Calculated properties

crystal  space group  system  theory  remark  result
β-ZrF4 (100) surface  -  reaction Zr(OCH3)2* + F* + Si(CH3)3(OCH3)(g) → Zr(OCH3)3* + SiF(CH3)3(g) at a top Zr atom (originally bonded to 6 F), 1.54 nm^2 surface supercell  r2SCAN+rVV10  not checked against measurements; a state may be metastable  reaction energy of the ligand's uptake -0.08 eV
the gas-phase ion-pair formation e⁻ + Zr(NMe2)2(OH) → Zr(NMe2)2⁺ + OH⁻ + e⁻  -  -  B2GP-PLYP-D3(BJ)//ωB97X-D3(BJ)  not checked against measurements  thermochemical threshold energy at 0 K 9.27 eV
Si(100)-(2×1) fully terminated by H–Si–Si–NH2 dimers, all oriented the same way along the row  -  reaction N-H* + Si2Cl6 → N-Si(SiCl3)Cl2* + HCl (first ligand exchange; SiCl3 = trichlorosilyl), slab area 1.18 nm² per cell  r2SCAN+rVV10  its k-points omit Γ, so the gap may be too wide  highest occupied level of the slab (before the step, relative to vacuum) -4.53 eV; lowest unoccupied level of the slab (before the step, relative to vacuum) -3.01 eV; highest occupied level of the slab (after the step, with any gaseous product gone, relative to vacuum) -4.97 eV
Sc-doped tetragonal (P42/nmc) ZrO2 with Sc on 6.25% of cation sites and compensating vacancies on 1.56% of O sites  -  zero external stress, random alloy modelled by one Zr30Sc2O63 SQS  GGA-PBEsol  not checked against measurements  mean optical permittivity 5.54
AlN  F-43m, No. 216  ISF lying in the (111) plane  HSE06 on r2SCAN geometries  -  fault energy -181 mJ/m²
SiH3SiHSiH3 on the Si-terminated (111) surface of C54-phase TiSi2  -  -  rev-vdW-DF2  -  shortest bond from adsorbate Si to surface Si 2.62 Å; shortest bond from adsorbate Si to surface Ti 2.78 Å; longest Si-H bond length within the adsorbate 1.51 Å; Si-Si bond length within the adsorbate 2.37 Å
Si2H6* dissociation to SiH3SiH2* + H* on F/Mo(110) with 7.1 F atoms/nm²  -  cell cross-section 1.12 nm^2  RPBE//rev-vdW-DF2  the layer rearranges into a higher form than its reference, and a lower one may exist; an adsorbate has partly split; the barrier may be far too high, as the path may not begin at the reactant's lowest pose  reverse activation barrier from the separately adsorbed products 1.61 eV
a shorted capacitor of polar (Pca21) HfO2 (001) between Ti-ended TiN(111) electrodes  -  4 cation planes thick, rock-salt TiN strained to fit the film, abrupt single-domain model, polarization counted from cubic fluorite, at the interface that the polarization points toward  r2SCAN+rVV10  not checked against measurements  distance from the film's outermost cations to the electrode's first plane 2.59 Å; buckling of the electrode's first plane 0.24 Å; Bader charge of the nearer half of the electrode 4.08 e/nm²; mean Bader charge of the film's outermost O -1.34 e; greatest height of the film's O beyond its outermost cations 1.39 Å
gas-phase reaction SnF4(PMe3) → SnF4 + PMe3  -  -  a collision-limit estimate on PBE0-D3(BJ)  not checked against measurements  log10 of an upper bound on the high-pressure rate constant in s⁻¹ (200 °C) 2.4; log10 of an upper bound on the high-pressure rate constant in s⁻¹ (300 °C) 5.2; log10 of an upper bound on the high-pressure rate constant in s⁻¹ (400 °C) 7.1
clean (110) surface of InAs  -  reaction MoO2Cl2 → MoO2Cl* + Cl* (dissociative adsorption), periodic surface cell, 1.57 nm²  r2SCAN+rVV10  -  Bader charge of the reacting In atom at the transition state 0.97 e; Bader charge of the reacting As atom at the transition state -0.79 e; Bader charge of the reacting Mo atom at the transition state 2.21 e; Bader charge of the reacting Cl atom at the transition state -0.65 e
the gas-phase dissociative ionization e⁻ + SnCl3(OiPr) → SnCl2(OiPr) + Cl⁺ + 2 e⁻  -  -  PBE0-D3(BJ)//ωB97X-D3(BJ)  not checked against measurements  thermochemical threshold energy at 0 K 16.49 eV
S at the Σ7 (321)[-111] symmetric tilt grain boundary in fcc Ir  -  1.21 solute atoms per nm²  GGA-PBEsol  the same calculation in r2SCAN missed its lab check  segregation energy from its most stable site in bulk Ir (negative if bound) (most stable site) -2.03 eV
gaseous TeBr3  -  name: tellurium tribromide  ωB97M-V without VV10//ωB97X-D3(BJ)  not checked against measurements  mean static electronic polarizability 18.0 Å³
gas-phase dissociative ionization e⁻ + Sn(vinyl) → Sn + C2H3⁺ + 2 e⁻  -  -  ωB97M-V//ωB97X-D3(BJ)  not checked against measurements; an atom's spin-orbit lowering may be too small  thermochemical threshold energy at 0 K 11.10 eV
hydroxylated wurtzite ZnO(0001), with 5.6 bridging OH per nm²  -  surface O atom (bonded to 2 Zn, and to Zn of the adsorbate; 0.2 Å above the adsorbate-free surface's top heavy atom) beside the adsorbed product of the step O-ZnEt* + H2O → O-Zn(OH)* + C2H6 (earlier: ZnEt2 binds at O-H and loses Et as C2H6), coverage 0.92 per nm²  r2SCAN ΔSCF on r2SCAN+rVV10 geometries  its lab check passed, but had no case like this; the slab has an unscreened polarization field; the slab's own field lowers the top's lines by roughly 0.2 eV against the substrate's; the product may have lower forms  core-level O 1s binding energy (from the vacuum level of the adsorbate-free surface, calibrated to one measured line) 532.53 eV; core-level O 1s binding-energy shift (relative to the substrate's own line) -0.75 eV; initial-state part of the O 1s shift (relative to the substrate's own line) -0.66 eV
rearranged fluorinated β-Ga2O3(010) (terminal F and μ-F) + 0.7 adsorbed HF/nm²  -  reaction HF(g) → HF(surface, split or whole), 1.37 nm^2 surface supercell  r2SCAN+rVV10  not checked against measurements; a rebuilt layer, which a real surface needn't reach  mean reaction energy (from zero up to this coverage) -1.08 eV